First-principles data

Sr3GeO (space group Pnma), +2.4% uniaxial strain along [010]
functional: r2SCAN meta-GGA
theoretical E$_{g}$^dir: 0.542 eV

Cu2SnTe3 (space group Imm2), +0.5% biaxial strain in the (010) plane
functional: HISS
remark: doubtful
theoretical E$_{g}$^dir: 0.600 eV

hexaiodobenzene (C$_{6}$I$_{6}$), biaxial ε$_{∥}$ = -2.25%, (001) plane
functional: r²SCAN+D3(BJ)
theoretical E$_{g}$^dir: 1.431 eV

Xe (space group No. 225)
functional: DFT-LDA
theoretical E$_{g}$^dir: 5.847 eV
expt.: Xe (solid, Fm-3m): band gap = 9.3 eV (55 K)